With DFT-r2SCAN, we obtain for Zr3Ir2In3 in P-62m a zirconium 4d occupation number per atom of 3.0, an occupied Zr 4d band center relative to the Fermi level of -2.70 eV, an iridium 5d occupation number per atom of 8.0, an occupied Ir 5d band center relative to the Fermi level of -3.20 eV, an indium 5s occupation number per atom of 1.1 and an occupied In 5s band center relative to the Fermi level of -6.20 eV.

With r2SCAN+rVV10, we obtain for C14H14BrNO in P-1 a carbon 2p occupation number per atom of 2.8, an occupied C 2p band center relative to the valence band maximum of -5.16 eV, a hydrogen 1s occupation number per atom of 0.6, an occupied H 1s band center relative to the valence band maximum of -5.89 eV, an oxygen 2p occupation number per atom of 5.0 and an occupied O 2p band center relative to the valence band maximum of -3.59 eV.

Calculations on Ca5Pd2Ag2 in Cmce with DFT-r2SCAN yield a palladium 4d occupation number per atom of 9.7, an occupied Pd 4d band center relative to the Fermi level of -2.87 eV, a silver 4d occupation number per atom of 9.9 and an occupied Ag 4d band center relative to the Fermi level of -5.11 eV.

With DFT-r2SCAN, we obtain for NiMn₃Sc₂ in P6₃/mmc, hexagonal a scandium 3d occupation number per atom of 2.0, an occupied Sc 3d band center relative to the Fermi level of -1.65 eV, a manganese 3d occupation number per atom of 5.7, an occupied Mn 3d band center relative to the Fermi level of -2.97 eV, a nickel 3d occupation number per atom of 8.8 and an occupied Ni 3d band center relative to the Fermi level of -2.22 eV.

Calculations on C₉H₁₂Cl₂CuN₄ in P1̄, triclinic with r2SCAN+rVV10 yield a copper 3d occupation number per atom of 9.3, an occupied Cu 3d band center relative to the valence band maximum of -2.17 eV, a carbon 2p occupation number per atom of 2.8, an occupied C 2p band center relative to the valence band maximum of -4.95 eV, a nitrogen 2p occupation number per atom of 3.3 and an occupied N 2p band center relative to the valence band maximum of -5.64 eV.

Calculations on BaSeS₃ in Pnma, orthorhombic with r2SCAN+rVV10 yield a barium 5p occupation number per atom of 6.0, an occupied Ba 5p band center relative to the valence band maximum of -11.84 eV, a selenium 4p occupation number per atom of 3.5, a sulfur 3p occupation number per atom of 4.8 and an occupied S 3p band center relative to the valence band maximum of -1.79 eV.

Calculations on Ir₂Nd₅ in C2/c, monoclinic with DFT-r2SCAN yield a neodymium 5d occupation number per atom of 2.2, an occupied Nd 5d band center relative to the Fermi level of -1.82 eV, an iridium 5d occupation number per atom of 8.0 and an occupied Ir 5d band center relative to the Fermi level of -2.66 eV.

Calculations on Sn₆P₂Se₃S in C2/m, monoclinic with r2SCAN+rVV10 yield a tin 5s occupation number per atom of 1.8, an occupied Sn 5s band center relative to the Fermi level of -6.16 eV, a tin 5p occupation number per atom of 1.9, a phosphorus 3p occupation number per atom of 3.7, an occupied P 3p band center relative to the Fermi level of -3.41 eV and a selenium 4p occupation number per atom of 4.5.

Calculations on Ru₄O₃F₉ in P1, triclinic with DFT-r2SCAN yield a ruthenium 4d occupation number per atom of 5.9, an occupied Ru 4d band center relative to the valence band maximum of -3.21 eV, an oxygen 2p occupation number per atom of 4.6, an occupied O 2p band center relative to the valence band maximum of -5.06 eV, a fluorine 2p occupation number per atom of 5.5 and an occupied F 2p band center relative to the valence band maximum of -5.58 eV.

With DFT-r2SCAN, we obtain for UYLaO₆ in P3̄1c, trigonal a lanthanum 5d occupation number per atom of 1.0, an occupied La 5d band center relative to the valence band maximum of -2.33 eV, a lanthanum 4f occupation number per atom of 0.2, an occupied La 4f band center relative to the valence band maximum of -1.38 eV, an yttrium 4d occupation number per atom of 1.1 and an occupied Y 4d band center relative to the valence band maximum of -2.21 eV.

Calculations on ZnFe₅Sc₂B₂ in P4/mbm, tetragonal with DFT-r2SCAN yield a boron 2p occupation number per atom of 2.8 and an occupied B 2p band center relative to the Fermi level of -3.83 eV.

Calculations on Sr2Pd6AlAs in R-3m with DFT-r2SCAN yield a palladium 4d occupation number per atom of 9.4, an occupied Pd 4d band center relative to the Fermi level of -2.57 eV, an aluminum 3p occupation number per atom of 2.2, an occupied Al 3p band center relative to the Fermi level of -2.49 eV, an arsenic 4s occupation number per atom of 1.5 and an occupied As 4s band center relative to the Fermi level of -11.93 eV.

Calculations on Bi₂InKCs₂ in Ibam, orthorhombic with r2SCAN+rVV10 yield a cesium 5p occupation number per atom of 6.0, an occupied Cs 5p band center relative to the valence band maximum of -9.65 eV, a potassium 3p occupation number per atom of 6.0, an occupied K 3p band center relative to the valence band maximum of -14.80 eV, an indium 5s occupation number per atom of 1.2 and an occupied In 5s band center relative to the valence band maximum of -4.86 eV.

Calculations on Nb₂HfSb in Cmcm, orthorhombic with DFT-r2SCAN yield an antimony 5p occupation number per atom of 3.5 and an occupied Sb 5p band center relative to the Fermi level of -4.19 eV.

With DFT-r2SCAN, we obtain for IrRhLa₂P₂O₂ in P4̄m2, tetragonal a lanthanum 5d occupation number per atom of 1.4, an occupied La 5d band center relative to the Fermi level of -4.53 eV, a lanthanum 4f occupation number per atom of 0.2, an occupied La 4f band center relative to the Fermi level of -3.62 eV, a rhodium 4d occupation number per atom of 8.1 and an occupied Rh 4d band center relative to the Fermi level of -3.94 eV.

Calculations on CrRb₂CsO₄ in I4̄2m, tetragonal with r2SCAN+U yield a cesium 5p occupation number per atom of 5.9, an occupied Cs 5p band center relative to the valence band maximum of -9.67 eV, a rubidium 4p occupation number per atom of 5.9, an occupied Rb 4p band center relative to the valence band maximum of -11.67 eV, a chromium 3d occupation number per atom of 4.0 and an occupied Cr 3d band center relative to the valence band maximum of -4.87 eV.

With DFT-r2SCAN, we obtain for chalcopyrite zinc silicon arsenide a zinc 3d occupation number per atom of 10, an occupied Zn 3d band center relative to the valence band maximum of -6.98 eV, a silicon 3p occupation number per atom of 2.4, an arsenic 4s occupation number per atom of 1.6, an occupied As 4s band center relative to the valence band maximum of -11.10 eV and an arsenic 4p occupation number per atom of 4.0.

Calculations on Al₄Ag₃Ba₂Ge in P4̄m2, tetragonal with DFT-r2SCAN yield a germanium 4s occupation number per atom of 1.4, an occupied Ge 4s band center relative to the Fermi level of -8.46 eV, a germanium 4p occupation number per atom of 3.1 and an occupied Ge 4p band center relative to the Fermi level of -3.11 eV.

Calculations on γ-Nb4N3 in I4/mmm with DFT-r2SCAN yield a niobium 4d occupation number per atom of 3.7, an occupied Nb 4d band center relative to the Fermi level of -3.39 eV, a nitrogen 2p occupation number per atom of 4.1 and an occupied N 2p band center relative to the Fermi level of -5.98 eV.

Calculations on discandium carbide (Sc₂C) in P3̄1m, trigonal with DFT-r2SCAN yield a scandium 3d occupation number per atom of 1.7, an occupied Sc 3d band center relative to the Fermi level of -1.77 eV, a carbon 2p occupation number per atom of 3.6 and an occupied C 2p band center relative to the Fermi level of -2.42 eV.

Calculations on C₂₀H₆F₁₀N₂O₂ in P1̄, triclinic with r2SCAN+rVV10 yield a nitrogen 2p occupation number per atom of 3.7, an occupied N 2p band center relative to the valence band maximum of -5.62 eV, a fluorine 2p occupation number per atom of 5.2 and an occupied F 2p band center relative to the valence band maximum of -6.46 eV.

Calculations on BiRh₄La₂As₃ in P4̄m2, tetragonal with DFT-r2SCAN yield a lanthanum 5d occupation number per atom of 2.1, an occupied La 5d band center relative to the Fermi level of -2.63 eV, a lanthanum 4f occupation number per atom of 0.2, an occupied La 4f band center relative to the Fermi level of -1.91 eV, a rhodium 4d occupation number per atom of 8.4 and an occupied Rh 4d band center relative to the Fermi level of -2.66 eV.

Calculations on Er3Ga5O12 in Ia-3d with DFT-r2SCAN yield an oxygen 2p occupation number per atom of 5.0 and an occupied O 2p band center relative to the valence band maximum of -1.81 eV.

With r2SCAN+rVV10, we obtain for potassium germanium bromide (KGeBr₃) in Pna2₁, orthorhombic a potassium 3p occupation number per atom of 6.0, an occupied K 3p band center relative to the valence band maximum of -13.41 eV, a germanium 4s occupation number per atom of 1.9, an occupied Ge 4s band center relative to the valence band maximum of -6.62 eV, a germanium 4p occupation number per atom of 1.7 and a bromine 4p occupation number per atom of 5.4.

With DFT-r2SCAN, we obtain for Pd₉Y₂La in R3̄m, rhombohedral a lanthanum 5d occupation number per atom of 1.9, an occupied La 5d band center relative to the Fermi level of -2.74 eV, a lanthanum 4f occupation number per atom of 0.2, an occupied La 4f band center relative to the Fermi level of -2.21 eV, an yttrium 4d occupation number per atom of 1.8 and an occupied Y 4d band center relative to the Fermi level of -2.81 eV.

With DFT-r2SCAN, we obtain for PdLaCaSi₃ in Fmmm, orthorhombic a lanthanum 5d occupation number per atom of 2.2, an occupied La 5d band center relative to the Fermi level of -2.55 eV, a lanthanum 4f occupation number per atom of 0.2, an occupied La 4f band center relative to the Fermi level of -1.82 eV, a palladium 4d occupation number per atom of 9.4 and an occupied Pd 4d band center relative to the Fermi level of -3.54 eV.

Calculations on La3FeSb in Pm-3m with r2SCAN+rVV10 yield a lanthanum 5d occupation number per atom of 2.3, an occupied La 5d band center relative to the Fermi level of -2.25 eV, a lanthanum 4f occupation number per atom of 0.2, an occupied La 4f band center relative to the Fermi level of -1.57 eV, an iron 3d occupation number per atom of 7.0 and an occupied Fe 3d band center relative to the Fermi level of -2.03 eV.

Calculations on PuPtCa₂O₆ in C2/m, monoclinic with r2SCAN+U yield an oxygen 2p occupation number per atom of 4.8 and an occupied O 2p band center relative to the valence band maximum of -3.79 eV.

With r2SCAN+rVV10, we obtain for C₁₄H₁₀Br₃N₅O₄ in P1̄, triclinic a nitrogen 2p occupation number per atom of 3.5, an occupied N 2p band center relative to the valence band maximum of -6.48 eV, a bromine 4p occupation number per atom of 5.0 and an occupied Br 4p band center relative to the valence band maximum of -2.94 eV.

Calculations on Ba₂HCl₂F in P4/nmm, tetragonal with DFT-r2SCAN yield a barium 5p occupation number per atom of 6.0, an occupied Ba 5p band center relative to the valence band maximum of -11.12 eV, a hydrogen 1s occupation number per atom of 1.7, an occupied H 1s band center relative to the valence band maximum of -0.12 eV, a chlorine 3p occupation number per atom of 5.8 and an occupied Cl 3p band center relative to the valence band maximum of -2.20 eV.

With DFT-r2SCAN, we obtain for Hf2TiCu in P4/mmm a hafnium 5d occupation number per atom of 3.2, an occupied Hf 5d band center relative to the Fermi level of -1.79 eV, a titanium 3d occupation number per atom of 2.8, an occupied Ti 3d band center relative to the Fermi level of -1.19 eV, a copper 3d occupation number per atom of 9.6 and an occupied Cu 3d band center relative to the Fermi level of -3.58 eV.

Calculations on Mn₂CoTe₄ in Fd3̄m, cubic with DFT-r2SCAN yield a cobalt 3d occupation number per atom of 7.7, an occupied Co 3d band center relative to the Fermi level of -2.37 eV, a manganese 3d occupation number per atom of 5.5, an occupied Mn 3d band center relative to the Fermi level of -3.33 eV, a tellurium 5s occupation number per atom of 1.9 and an occupied Te 5s band center relative to the Fermi level of -11.28 eV.